Computed values

| crystal | symmetry | case | method | near-Fermi-level density of states (DOS, window half-width ≈ 0.4 eV) [states/eV per atom] |
|---|---|---|---|---|
| tetragonal AlZrHf2 | P4/mmm, No. 123 | neutral Hf-on-Zr antisite, 32-atom cell | r2SCAN | 0.770 |